amorphous HfO2 with 6.7×10¹⁴ OH/cm², reaction O-H* + HfCp(NMe2)3 → O-Hf(C5H5)(NMe2)2* + HNMe2 (HfCp(NMe2)3 = (cyclopentadienyl)tris(dimethylamido)hafnium) at a full inhibitor layer of 3-hexyne (bound by hexyne + H* → C6H11*; 2.5 per nm²), less one molecule per cell,, 10 Pa gas pressure, 1.19 nm² cell by transition-state theory on ωB97M-V//r²SCAN+rVV10 (remark: not checked against measurements; one patch of a glass that a learned potential made; with estimated vibrations) -> activation energy for reaction out of the adsorbed state from the Arrhenius equation at 250 °C 0.69 eV, common logarithm of the forward reaction rate coefficient (per second, from the adsorbed state) at 250 °C 4.8, log10 γ (γ = reaction probability per collision) at 250 °C -3.6
substitutional Au on the Ru site in amorphous Ru50Ta50, averaged over sites by DFT-r2SCAN (remark: not checked against measurements; a learned potential made the glass; only 1 site gave a value; sites were chosen for an easy hop of the host's atom) -> solute–vacancy binding energy for an adjacent Ru vacancy (positive = attraction) 0.24 eV, E_m into a neighbouring V_Ru 0.87 eV
gaseous FeCl3, name: iron trichloride by ωB97M-V without VV10//ωB97X-D3(BJ) (remark: not checked against measurements) -> isotropic static electronic polarizability 11.7 Å³
the gas-phase ion-pair formation e⁻ + BCl2(dmp) → BCl2⁻ + dmp⁺ (rearranged) + e⁻, dmp: 3-dimethylaminopropyl by B2GP-PLYP-D3(BJ)//ωB97X-D3(BJ) (remark: not checked against measurements) -> thermochemical onset at 0 K 9.03 eV